First-principles data

r2SCAN gives aluminum arsenide (AlAs) [F-43m] ([110] tensile deformation with full transverse and shear relaxation) a transverse strain along [001] at 1% tensile strain of -0.5 %, a transverse strain along [001] at 2.5% tensile strain of -1.2 %, a transverse strain along [001] at 5% tensile strain of -2.4 %, a transverse strain along [001] at 7.5% tensile strain of -3.8 %, a transverse strain along [001] at 10% tensile strain of -5.1 % and a transverse strain along [001] at 12.5% tensile strain of -6.6 %.

r2SCAN predicts that gallium phosphide (GaP) [F-43m] ([110] tensile deformation with full transverse and shear relaxation) has a lateral strain normal to both the tensile axis and [001] at 1% elongation of 0.0 %, a lateral strain normal to both the tensile axis and [001] at 2.5% elongation of 0.0 %, a lateral strain normal to both the tensile axis and [001] at 5% elongation of 0.0 %, a lateral strain normal to both the tensile axis and [001] at 7.5% elongation of 0.0 %, a lateral strain normal to both the tensile axis and [001] at 10% elongation of 0.0 % and a lateral strain normal to both the tensile axis and [001] at 12.5% elongation of 0.0 %.

PBEsol predicts that Co [P63/mmc] (under a constant hydrostatic pressure of 8 GPa, in tension along [2-1-10], other stresses relaxed, stress and strain counted from the hydrostatic state) has a lateral strain normal to both the tensile axis and [0001] at 1% elongation of -0.4 %, a lateral strain normal to both the tensile axis and [0001] at 2.5% elongation of -1.1 %, a lateral strain normal to both the tensile axis and [0001] at 5% elongation of -2.2 %, a lateral strain normal to both the tensile axis and [0001] at 6.2% elongation of -2.8 %, a lateral strain normal to both the tensile axis and [0001] at 7.5% elongation of -3.4 % and a lateral strain normal to both the tensile axis and [0001] at 8.4% elongation of -3.8 %.

r2SCAN predicts that gallium nitride (GaN) [P63mc] (wurtzite, uniaxial tension along [2-1-10], all other stress components relaxed) has a transverse strain along [0001] at 27.5% tensile strain of -5.2 %.

r2SCAN predicts that tantalum (Ta) [Im-3m] ([221] tensile deformation with full transverse and shear relaxation) has a lateral strain normal to both the tensile axis and [1-10] at 15% elongation of -6.0 %, a lateral strain normal to both the tensile axis and [1-10] at 17.5% elongation of -6.8 % and a lateral strain normal to both the tensile axis and [1-10] at 20% elongation of -7.7 %.

r2SCAN gives gallium(III) oxide (Ga2O3) [C2/m] (beta gallium oxide type, a longest, b shortest, beta = 104 deg, stretched along [010] with all other strains free to relax) (remark: past the first instability in r2SCAN) a transverse strain along [100] at 10% tensile strain of -5.2 %, a transverse strain along [100] at 12.5% tensile strain of -6.4 %, a transverse strain along [100] at 15% tensile strain of -7.6 %, a transverse strain along [100] at 17.5% tensile strain of -9.0 %, a transverse strain along [100] at 18.8% tensile strain of -9.7 % and a transverse strain along [100] at 20% tensile strain of -10.6 %.

r2SCAN gives an ordered substitutional alloy with Sc occupying 1/6 of the Al sites in aluminum nitride (AlN) [P63mc] (wurtzite-type, uncharged Al5ScN6 cell in space group P31m, [0001] tensile loading with all other stresses relaxed to zero) a transverse strain along [2-1-10] at 15% tensile strain of -2.1 %, a transverse strain along [2-1-10] at 16% tensile strain of -2.2 % and a transverse strain along [2-1-10] at 17.5% tensile strain of -2.2 %.

r2SCAN gives C [Fd-3m] (in tension along [100], other stresses relaxed) a lateral strain normal to both the tensile axis and [010] at 15% elongation of -0.3 %, a lateral strain normal to both the tensile axis and [010] at 17.5% elongation of -0.2 %, a lateral strain normal to both the tensile axis and [010] at 20% elongation of 0.1 %, a lateral strain normal to both the tensile axis and [010] at 22.5% elongation of 0.4 %, a lateral strain normal to both the tensile axis and [010] at 25% elongation of 0.7 % and a lateral strain normal to both the tensile axis and [010] at 27.5% elongation of 1.1 %.